Simulation summary

Task: estimate the rev-vdW-DF2//r²SCAN+rVV10 result for a neutral Se atom on As's site in clean GaAs(001)-c(4×4)β (1.28 nm² cell) (remark: r2SCAN+rVV10 missed its lab check; may include the trapping of the dopant's carrier).
Answer: segregation energy from the eighth atomic layer to the top atomic layer (negative if favourable) -0.01 eV, energy of the substituent in layer 4 relative to layer 8 (negative if favourable) -0.46 eV and energy of segregation from the 8th to the 6th atomic layer (negative when favoured) -0.13 eV